Calculated properties

crystal  space group  functional  mean distance from the Hf site to its 6 nearest neighbours [Å]
monoclinic HfGe3O8  C2/m, monoclinic  r2SCAN  2.056